Calculations on BuPO3H2 adsorbed on TiN(111), with a full layer of NH in the places of the next N (molecularly adsorbed at 0.68 per nm²) with r²SCAN+rVV10 (remark: an idealized termination) yield a deformation energy of the surface of 0.28 eV, a deformation energy of the adsorbate of 0.12 eV, an interaction energy of the deformed adsorbate and surface of -1.41 eV and a nonlocal dispersion term of the adsorption energy of -0.37 eV. With r²SCAN+rVV10, we obtain for EtI adsorbed on hydroxylated α-Al2O3(0001), with 15.3 bridging OH per nm² (coverage 0.73 per nm², intact) a deformation energy of the surface of 0.03 eV, a deformation energy of the adsorbate of 0.00 eV, an interaction energy of the deformed adsorbate and surface of -0.56 eV and a nonlocal dispersion term of the adsorption energy of -0.26 eV. With r²SCAN+rVV10, we obtain for Hf(OtBu)4 adsorbed on amorphous HfO2 with 6.7 OH per nm² (molecularly adsorbed at 0.42 per nm²) (remark: one small patch, and a learned potential made the glass) a deformation energy of the surface of 2.00 eV, a deformation energy of the adsorbate of 2.38 eV, an interaction energy of the deformed adsorbate and surface of -6.88 eV and a nonlocal dispersion term of the adsorption energy of -1.33 eV. With r²SCAN+rVV10, we obtain for SiMe3(NEt2) adsorbed on bare θ-TaN(0001), ending in Ta (molecularly adsorbed at 1.12 per nm²) (remark: the surface is metastable, as it has a lower form; at best metastable, as a reacted form is lower in r2SCAN+rVV10) a deformation energy of the surface of 0.15 eV, a deformation energy of the adsorbate of 0.59 eV, an interaction energy of the deformed adsorbate and surface of -1.84 eV and a nonlocal dispersion term of the adsorption energy of -0.90 eV.